DFT results

At the DFT (PBEsol) level, the band of the wag of CH2 bonded to two C (mixed with the C-C stretch of CH bonded to two C and Ru; bend of CH bonded to two C and Ru; one mode per cell) at the reacting site before the step O-Ru(EtCp)* + N2H4 → O-Ru(NHNH2)* + EtCpH (earlier: Ru(EtCp)(dmpd) binds at O-H and loses dmpd as Hdmpd; dmpd = 2,4-dimethylpentadienyl) on α-cristobalite SiO2(101) with 4.9 single silanols per nm² (1.6 nm² cell) (remark: such values missed their lab check in r2SCAN+rVV10; another conformer than in r2SCAN+rVV10) shows a harmonic vibrational frequency of 1289 cm^-1.